Calculated properties

Formula  Symmetry  Functional  Result
RhCrGeO<sub>6</sub>  P4<sub>2</sub>nm  r2SCAN+U  mean Bader charge (Cr) 2.06 e; mean Bader charge (Rh) 1.76 e; mean Bader charge (Ge) 2.56 e; mean Bader charge (O) -1.06 e
Be<sub>2</sub>MgCaH<sub>8</sub>  P-3  DFT (r2SCAN)  mean Bader charge (Ca) 1.58 e; mean Bader charge (Mg) 1.70 e; mean Bader charge (Be) 1.62 e; mean Bader charge (H) -0.82 e
ZnS  P3m1  DFT (r2SCAN)  mean Bader charge (Zn) 0.96 e; mean Bader charge (S) -0.96 e
Cs2RaNb2O7  C2/m  DFT (r2SCAN)  mean Bader charge (Cs) 0.85 e; mean Bader charge (Ra) 1.62 e; mean Bader charge (Nb) 2.79 e; mean Bader charge (O) -1.27 e